compound & symmetry & theory & remark & energy of mixing from KNaSe and CsNaSe in the F-43m structure [meV/atom] \\
\hline
cesium potassium sodium selenide CsK3Na4Se4 & #215 & PET-OMAD-S (machine-learned potential) & doubtful: the cell and its end members may not have kept one structure & 6.726 \\